Crystal  Space group  System  Method  Remark  Electron affinity [eV]  experiment
ordered BiSbS0.5Te2.5  Cm  ultrathin sheet, 2 monolayers  SCAN  -  4.54  -
Si2Se  Cmcm  ultrathin sheet, 3 monolayers  r2SCAN+rVV10  -  4.69  -
CaPS3  R-3  ultrathin sheet, 2 monolayers  HSE06+D3  -  3.56  -
(100) ordered InP0.6As0.4 surface  C2  14.1 Å thick layer  EV93  -  2.96  -
SnS2 (tin disulfide)  R-3m  ultrathin sheet, 3 monolayers  HSE12s  -  5.03  SnS2 (P-3m1): electron affinity 4.2 eV
(11-20) BiPbCsCl6 surface  P312  11.0 Å thick layer  PBEsol+D3(BJ)  -  3.67  -
6H-lead iodide  P3m1  ultrathin sheet, 2 monolayers  rev-vdW-DF2  -  4.07  -
InSbGeTe4  R3m  ultrathin sheet, 2 monolayers  rev-vdW-DF2  doubtful  5.34  -
Pb2SeTe  C2/m  (010) surface, 4.4 Å film  DFT-HSE06  -  3.22  -
(001) AlCsSe2 surface  C2/c  16.6 Å thick layer  MVS  -  1.79  -
Ga4AlAs3Sb2  R3m  (11-20) surface, 8.3 Å film  revTPSS  -  4.01  -
CdZn4S3Te2  Imm2  (100) surface, 8.1 Å film  DFT-r2SCAN  -  3.62  -
RbSiH3  P21/m  (010) surface, 13.4 Å film  r2SCAN+D3(BJ)  -  1.53  -
(100) perovskite CoNaF3 surface  -  8.4 Å thick layer  DFT-PBEsol  not the ground state  4.77  -
ScSbSe2Te  -  neutral vacant tellurium site (Va(Te)) (next to 3 Sb) in a sheet, 30-atom supercell  MVS  doubtful  4.62  -
(001) Ba5P4 surface  Cmce  4.2 Å thick layer  DFT-r2SCAN  -  1.35  -